crystal & space group & system & experimental value & functional & remark & surface energy [J/m²] \\
\hline
Sc5S2 & C2/c & (001) surface, 9.3 Å film & - & HSE & doubtful: it includes the strain energy of another functional's geometry & 1.31 \\
Ag3TeSe4 & Pmn21 & (010) surface, 14.5 Å film & - & r²SCAN & - & 0.10 \\
monoclinic ZrO2 & P21/c & (110) surface, 7.3 Å film & ZrO2 (monoclinic, P21/c): mean surface energy 2.9 J/m² (surface enthalpy, hydrated surface, averaged over facets, calorimetry on nanoparticles) & optPBE-vdW & doubtful: it includes the strain energy of another functional's geometry & 1.43 \\
BaIrRh$_2$In$_4$ intermetallic & R$\bar{3}$m & (10$\bar{1}$0) surface, 6.5 Å thick layer & - & GGA-PBEsol & - & 1.28 \\
DyOF & R-3m & (0001) surface, 12.6 Å film & - & PET-OMat-S (machine-learned potential) & - & 1.04 \\
CdO (cadmium oxide) & P6$_3$/m & (0001) surface, 7.4 Å thick layer & CdO (Fm-3m): mean surface energy 0.5 J/m² (rough surface enthalpy from heat of dissolution of powder, heat of solution calorimetry) & vdW-DF2 & doubtful: it includes the strain energy of another functional's geometry & 0.69 \\
CaPd2Au4 & I4/mmm & (101) surface, 12.7 Å film & - & r2SCAN+SOC & doubtful: it includes the strain energy of another functional's geometry & 1.20 \\
EuFe2Si2 & I4/mmm & (101) surface, 10.9 Å film & - & GGA-PBEsol & - & 2.18 \\
Ru$_2$PtNiAl$_4$ intermetallic & R$\bar{3}$m & (11$\bar{2}$0) surface, 8.4 Å thick layer & - & GGA-PBEsol & - & 2.04 \\
VN & I41md & (110) surface, 6.6 Å film & - & GGA-PBEsol & - & 3.46 \\
MgRh$_4$Se$_8$ (magnesium rhodium selenide) & F$\bar{4}$3m & (001) surface, 5.2 Å thick layer & - & HSE & doubtful: it includes the strain energy of another functional's geometry & 0.51 \\
MgCu3Zn2 & P63/mmc & (10-10) surface, 3.6 Å film & - & r²SCAN & - & 1.45 \\